Simulation summary

At the DFT (r2SCAN) level, a Ga atom (with a share of the trapped electrons; neighbours O at 1.84, 1.84 and 2.00 Å; nearest metal Ga at 2.42 Å; 3.32 Å from the defect) at interstitial H (charge -1; as a hydroxyl; nearest metals Zn at 2.5 Å, Ga at 2.7 Å, In at 2.9 Å, Ga at 3.3 Å and Ga at 3.6 Å) in amorphous InGaZnO4 of low density (5.24 g/cm³) (remark: not checked against measurements; a learned potential made the glass; metals trap two of the electrons, and in HSE06 such forms are almost never as stable as charge +1; includes a lasting rearrangement of the glass; without the cell's charged background, about 0.2 eV higher per unit of positive charge; with the core hole its sign may differ) shows an initial-state Ga 1s binding-energy shift (relative to its element's mean in the defect-free film) of 0.09 eV and an initial-state Ga 1s binding-energy shift (relative to the same atom without the defect) of 0.02 eV.